First-principles data

* cubic diamond (carbon), H_i, defect charge -1, local symmetry D3d: r2SCAN meta-GGA mean distance from H to 2 C neighbours (for the defect's H) 1.161 Å, net spin moment 0 μB